Compound & Symmetry & System & Functional & Result \\
\hline
trigonal Ca$_{2}$Na$_{2}$N & P$\bar{3}$m1, #164 & (01$\bar{1}$4) surface plane & r²SCAN+rVV10 & work function 2.77 eV \\
monoclinic zinc diarsenide & - & temperature: 300 & Boltzmann equation in r²SCAN & mean lattice thermal conductivity at 300 K by the Boltzmann equation in r2SCAN 10.40 W/(m K); lattice thermal conductivity in its worst direction at 300 K by the Boltzmann equation in r2SCAN 9.20 W/(m K); ratio of the best direction's lattice thermal conductivity to the worst's at 300 K by the Boltzmann equation in r2SCAN 1.35; mean width of the phonons, as a share of their frequency, at 300 K by the Boltzmann equation in r2SCAN 1.04 %; share of the lattice thermal conductivity that is tunnelling between modes at 300 K by the Boltzmann equation in r2SCAN 1.63 % \\
rhombohedral B$_{8}$AsP & R3m, #160 & - & r²SCAN+rVV10 with the gap of HSE06, with independent particles & highest principal long-wave refractive index 2.77; energy of the single oscillator that stands for its dispersion 6.9 eV \\
orthorhombic Ru$_{2}$NbTi & Cmmm, #65 & (111) surface plane & r²SCAN & surface energy 2.57 J/m² \\